At the HSE06 level, TaPd2Zn in P4/mmm shows a lowest optical phonon frequency at Γ (imaginary shown as negative) of 112.5 cm⁻¹.

According to r2SCAN, In2Al2SbAs3 in P-4m2 has an atomic volume of 27.0 Å³ per atom.